Fe6Al3VSi2 [Cmmm], +1.6% uniaxial strain along [001] by DFT-HSE06 → min. optical phonon freq. at Γ (imag. as negative) 216.1 cm⁻¹